DFT results

We ran r2SCAN meta-GGA on CaY2PtO6 [P21/c, no. 14] and found that its atomic volume is 12.7 Å³/atom.